DFT results

* PtMoTe4 [P-3m1]: LDA (VWN) (remark: doubtful) density of electronic states g(E) within roughly 0.2 eV on either side of the Fermi level 0.526 states/eV per atom
* Fe3Co5 [Pmm2], ε_biax = -0.8% in the (010) plane: DFT-PBEsol (remark: doubtful) density of electronic states g(E) within roughly 0.2 eV on either side of the Fermi level 1.697 states/eV per atom, near-EF spin polarization 28.55 %, maximum local spin moment 1.446 Bohr magnetons, elastic strain energy 2.111 meV per atom, average of the two in-plane principal stresses (tension taken as positive) -4.263 GPa
* Nb2PtS2Se4 [P3m1]: rev-vdW-DF2 density of electronic states g(E) within roughly 0.2 eV on either side of the Fermi level 0.497 states/eV per atom
* CoGa [R-3m]: DFT-PBE density of electronic states g(E) within roughly 0.2 eV on either side of the Fermi level 0.747 states/eV per atom, Fermi velocity averaged over the Fermi surface 3.820 10⁵ m/s, near-EF spin polarization -43.04 %, maximum local spin moment 0.767 Bohr magnetons
* Sr2ZrRuO6 [P4/mmm], pressure: 10 GPa: DFT-PBE (remark: doubtful) density of electronic states g(E) within roughly 0.2 eV on either side of the Fermi level 0.293 states/eV per atom, near-EF spin polarization -19.35 %
* W4Cu3 [Fmm2]: vdW-DF-cx density of electronic states g(E) within roughly 0.2 eV on either side of the Fermi level 0.663 states/eV per atom
* TiTa2Nb2Ru5 [P4/mmm], ε_biax = +1.5% in the (001) plane: DFT-PBE density of electronic states g(E) within roughly 0.2 eV on either side of the Fermi level 1.025 states/eV per atom, elastic strain energy 6.021 meV per atom, average of the two in-plane principal stresses (tension taken as positive) 4.084 GPa
* GeAs2S2Te2 [I-4m2]: DFT-PBEsol density of electronic states g(E) within roughly 0.2 eV on either side of the Fermi level 0.324 states/eV per atom
* NbMoN2 [P-6m2], pressure: 7.5 GPa: r2SCAN+rVV10 density of electronic states g(E) within roughly 0.2 eV on either side of the Fermi level 0.421 states/eV per atom, Fermi velocity averaged over the Fermi surface 5.099 10⁵ m/s
* ScPb2BiS6 [Fm-3m]: optB86b-vdW density of electronic states g(E) within roughly 0.2 eV on either side of the Fermi level 0.623 states/eV per atom
* ThY [Pm-3m]: LDA+SOC density of electronic states g(E) within roughly 0.2 eV on either side of the Fermi level 1.643 states/eV per atom, Fermi velocity averaged over the Fermi surface 3.236 10⁵ m/s
* Re3V3Pt2 [P-6m2], with the lattice vectors of Re3Mn3Pt2: DFT (LDA) density of electronic states g(E) within roughly 0.2 eV on either side of the Fermi level 1.080 states/eV per atom
* SnNbTe4 [P-6m2], at 4 GPa: DFT (LDA) density of electronic states g(E) within roughly 0.2 eV on either side of the Fermi level 0.882 states/eV per atom
* rutile WO2 [P42/mnm]: DFT (LDA) density of electronic states g(E) within roughly 0.2 eV on either side of the Fermi level 0.296 states/eV per atom
* CuScO2 [P3m1], with the lattice vectors of CuGaO2: DFT (LDA) (remark: doubtful) density of electronic states g(E) within roughly 0.2 eV on either side of the Fermi level 0.170 states/eV per atom
* PbZnSeTe [Fmmm], pressure: 6 GPa: revPBE density of electronic states g(E) within roughly 0.2 eV on either side of the Fermi level 0.459 states/eV per atom